Simulation summary

[r2SCAN meta-GGA] Pd5MgSe (space group #123): ΔE_f = -0.43 eV per atom